Simulation summary

- Sc3O in P6322, No. 182: GGA-PBEsol (remark: without LO-TO splitting) ω_max(Γ) 363 1/cm
- SnCdTlKTe4 in I222, No. 23: MACE-MPA-0 (machine-learned potential) (remark: without LO-TO splitting) ω_max(Γ) 167 1/cm
- GaIrSc in P-62m, No. 189: PET-OMat-S (machine-learned potential) (remark: without LO-TO splitting) ω_max(Γ) 239 1/cm
- CdSrAsI in R-3m, No. 166: PET-OMat-S+D3(BJ) (machine-learned potential) (remark: without LO-TO splitting) ω_max(Γ) 177 1/cm
- AlZn3Ag3 in P63/m, No. 176: GGA-PBEsol (remark: without LO-TO splitting) ω_max(Γ) 247 1/cm
- AlAuCaSr in Amm2, No. 38: SevenNet-0 (machine-learned potential) (remark: without LO-TO splitting) ω_max(Γ) 226 1/cm
- AlMn2Mo in P4/mmm, No. 123: PET-OMat-S (machine-learned potential) (remark: without LO-TO splitting) ω_max(Γ) 350 1/cm
- SnGaTe in R-3m, No. 166: DFT-LDA (remark: without LO-TO splitting) ω_max(Γ) 244 1/cm
- AuBa2Se in Pmmn, No. 59: r²SCAN (remark: without LO-TO splitting) ω_max(Γ) 118 1/cm
- GaCoTaLi in F-43m, No. 216: MACE-MPA-0 (machine-learned potential) (remark: without LO-TO splitting) ω_max(Γ) 499 1/cm
- Al3Ru6TaTi2 in P-3m1, No. 164: PET-OMat-S (machine-learned potential) (remark: without LO-TO splitting) ω_max(Γ) 311 1/cm
- CuTaTi in P4/nmm, No. 129: EAM (force field) (remark: without LO-TO splitting) ω_max(Γ) 243 1/cm